Computed values

When a free-standing ZrO2 slab (parent phase: polar orthorhombic Pca21, orientation: (110), cation layers: 8) (polar along c, each face carrying 3 × 2 F in place of 3 O per 37 Å²) is calculated with r2SCAN+rVV10 (remark: not checked against measurements; it may have no barrier to the lower form; only metastable), the surface stress along the cell's 5.08 Å edge (positive if tensile) is -0.61 N/m, the surface stress perpendicular to the cell's 5.08 Å edge (positive if tensile) is -2.02 N/m and the magnitude of the shear surface stress along the cell's 5.08 Å edge is 0.23 N/m.